Computed values

[HSE06] Bi₂In₂Au₃ (001) (No. 12), 11.5 Å film: work function φ = 3.92 eV
[PBEsol] Ir₂VTiSc (No. 119) (remark: doubtful: it relaxed to a cell whose proportions differ from the given one's by over 8%): bulk modulus B = 178 GPa
[LDA] SrCaF2 (R-3m), (11-20) surface, 12.3 Å film: electronic density of states near the Fermi level (within about 0.2 eV) = 0.282 states/eV per atom
[PBEsol] beta-molybdenum digermanide (No. 139), point defect Pb_{Mo}, 1 in 9: electronic density of states near the Fermi level (within about 0.4 eV) = 0.325 states/eV per atom
[HSE06] GaMg₂ (No. 159), point defect Cd_{Ga} (site 1 of 2), 1 in 18: electronic density of states near the Fermi level (within about 0.4 eV) = 0.291 states/eV per atom
[v2-sregTM] Rh₄RuV₃ (No. 38), neutral point defect v_{Ru}, 32-atom cell: electronic density of states near the Fermi level (within about 0.4 eV) = 1.000 states/eV per atom, spin polarization near EF = 3.69 %, net spin magnetisation per cell = 4.197 Bohr magnetons, largest single-site spin moment (m_max) = 0.591 Bohr magnetons
[HSE06] Rh₇Nb₃ (100) (No. 12), 20.6 Å film: electronic density of states near the Fermi level (within about 0.2 eV) = 0.506 states/eV per atom
[MS0] stannous sulfide (001) (No. 19), 19.4 Å film: electron affinity = 3.67 eV [measured: SnS (Pnma): electron affinity 3.65 eV (single crystal, 300 K, XPS and IPES)]